First-principles data

The neutral O interstitial in Na₂CuF₄ (space group P2₁/c) (28-site supercell) was studied in PBEsol (remark: doubtful), where its net spin moment of the cell equals 4.082 μB.
Sb at the S position (next to 2 Sn and 1 Zr) in ZrSn₃S₈ (space group R-3m) (x_Sb = 3.12%) was studied in PBE (remark: doubtful), where its net spin moment of the cell equals 0.495 μB and its largest spin moment on one atom equals 0.130 μB.
Within r2SCAN+rVV10, Bi at the Sn position (site 4 of 4) in Sn₄S₇Se (space group Pm) (1 out of 8) (remark: doubtful: the moment doesn't fit the electron count, so bands are partly filled on this k-mesh) is found to have a net spin moment of the cell of 0.556 μB and a largest spin moment on one atom of 0.066 μB.
Within PBE+D3(BJ), C at the N position in aluminum nitride (AlN) (1 out of 18) is found to have a net spin moment of the cell of 1 μB and a largest spin moment on one atom of 0.551 μB.
Bi at the Zr position in tetragonal zirconia (1 out of 8) was studied in PBEsol, where its net spin moment of the cell equals 1 μB and its largest spin moment on one atom equals 0.118 μB.
Within r2SCAN, As at the O position (site 1 of 5) in In₂PO₅ (space group P-1) (1 out of 20) is found to have a net spin moment of the cell of 1 μB and a largest spin moment on one atom of 0.339 μB.
Within HSE03, a neutral Al vacancy defect (site 1 of 3) in Ga₄Al₃As₇ (space group Cm) (42-site supercell) (remark: doubtful) is found to have a net spin moment of the cell of 2.998 μB.
Within r2SCAN, neutral Ru on the Sb site in marcasite-type ruthenium diantimonide (24-site supercell) is found to have a net spin moment of the cell of 1 μB and a largest spin moment on one atom of 0.912 μB.